Computed values

compound; space group; case; theory; remark; substitution energy [eV]
PdPtGe; #186; Al_Ge defect, sublattice concentration 1/12; PET-MAD-S 1.6 (machine-learned potential); -; -1.1
Hf5Co2Sb; #69; Sc_Hf defect (3-fold site), sublattice concentration 1/20; r2SCAN meta-GGA; -; -0.1
Co3NiAs3S5; #146; Zn_Co defect, sublattice concentration 1/6; r2SCAN meta-GGA; -; 0.5
GeSi7C7Sn; P3m1; In substituting for Si (site 4 of 7), 1 in 21; DFT (PBEsol); -; 0.4
Au2Ag; #139; Cd_Ag defect, sublattice concentration 1/9; MACE-MPA-0 (machine-learned potential); -; -0.3
Pd3Se2; #146; Br_Se defect, sublattice concentration 1/14; DFT (PBEsol); -; 0.9
chalcopyrite AgInTe2; -; Br_Te defect, sublattice concentration 1/16; r2SCAN+D4+SOC; doubtful: it includes the strain energy of another functional's geometry; 0.3
YRh4Ge2; #136; Pt_Rh defect, sublattice concentration 1/16; DFT (PBEsol); -; -0.2
MgHg3Zn2S6; #8; As_S defect (next to 2 Hg and 2 Zn), sublattice concentration 1/18; DFT (PBEsol); doubtful; 1.9
BaRh2SnAs; #107; Sb_As defect, sublattice concentration 1/5; DFT (PBEsol); -; 0.6
InS; #58; Ni_S defect, sublattice concentration 1/16; AM05; doubtful: it includes the strain energy of another functional's geometry; 2.9
Ba4Ta2O9; P63/m; Mn substituting for Ta, 1 in 4; r2SCAN+rVV10; -; 5.8